r²SCAN gives BaPdAgZn (R3m) a density of states within about 0.2 eV of the Fermi level of 0.396 states/eV per atom, a mean Fermi velocity of 5.838 10⁵ m/s, a Drude plasma energy (mean over directions) of 4.405 eV, a Drude plasma energy (in the basal plane) of 5.120 eV, a Drude plasma energy (along c) of 2.404 eV and a resistivity times mean free path, ρλ (mean over directions) of 19.69 10⁻¹⁶ Ω m².
SevenNet-l3i5 (machine-learned potential) predicts that ZnAgSrBa (R3m, no. 160) has a bulk modulus of 16 GPa.
MACE-MPA-0 (machine-learned potential) gives AuZnSr4 (P4/mmm, no. 123) a shear modulus (Hill average) of 6.81 GPa, a Young's modulus (Hill average) of 18.39 GPa, an elastic constant C11 of 30.32 GPa, an elastic constant C12 of 24.30 GPa, an elastic constant C13 of 7.20 GPa and an elastic constant C33 of 46.24 GPa.
PBEsol gives Sc4As3Te (Cmmm, no. 65) a lowest optical phonon at the zone centre (negative if imaginary) of 91.75 cm⁻¹.
RS-DDH predicts that ThCdK2S4 (P2/m, no. 10) has a calculated band gap of 3.5 eV.
r²SCAN predicts that In2SnS (I-42d) (+0.75% biaxial strain in the (001) plane) has a lattice constant a of 6.281 Å, a lattice constant c of 12.68 Å, a density of 5.051 g/cm³, a mean distance to the nearest neighbour of 2.700 Å, a shortest distance from S to its first shell of neighbours of 2.670 Å and a longest distance from S to its first shell of neighbours of 2.670 Å.
PET-OMAD-S (machine-learned potential) gives SnBaS3 (C2/m, no. 12) a bulk modulus of 40 GPa.
r2SCAN+D4 gives SrCaHgF6 (Imm2) a calculated smallest direct gap of 3.672 eV.